{"formula": "La5YO9", "sg": "R3", "case": "+3.6% biaxial strain in the (0001) plane, other dimensions held", "xc": "DFT (PBE)", "m_h* (harmonic average over directions) [m₀]": 2.215, "strain energy E_s [meV per atom]": 34.42, "average in-plane stress (tensile positive) [GPa]": 8.055}
{"formula": "BaCaSn₂O₆", "sg": "Amm2", "case": "on the lattice of BaCaTi2O6", "xc": "DFT (PBEsol)", "m_h* (harmonic average over directions) [m₀]": 1.132}
{"formula": "CdZnTi₂O₆", "sg": "R3", "xc": "DFT (PBEsol)", "remark": "doubtful", "m_h* (harmonic average over directions) [m₀]": 1.705}
{"formula": "SiGe₃N₄O₂", "sg": "P1", "xc": "PBE+D3(BJ)", "remark": "doubtful", "m_h* (harmonic average over directions) [m₀]": 2.532}
{"formula": "In₃V₃N₈", "sg": "Pm", "case": "+3.6% biaxial strain in the (001) plane, other dimensions held", "xc": "DFT-LDA", "m_h* (harmonic average over directions) [m₀]": 1.589}
{"formula": "Pb₂HfTiS₆", "sg": "Pmm2", "case": "at 4 GPa", "xc": "DFT (PBE)", "m_h* (harmonic average over directions) [m₀]": 0.642}
{"formula": "InAlPAs", "sg": "Pmm2", "case": "+2% uniaxial strain along [100], other dimensions held", "xc": "MS2", "m_h* (harmonic average over directions) [m₀]": 0.222}
{"formula": "InSc2AlN4", "sg": "P3m1", "xc": "optB88-vdW", "m_h* (harmonic average over directions) [m₀]": 0.811}